cubic cadmium sulphide (space group No. 216), Si_i; HSE; shortest Si–S bond length, q = 0 2.06 Å